At the r2SCAN meta-GGA level, CuPd5Mn2 (space group I4/mmm) shows a volume of 14.4 Å³ per atom.
At the r2SCAN meta-GGA level, Co3Ba2O8 (space group R-3m) shows a volume of 13.2 Å³ per atom.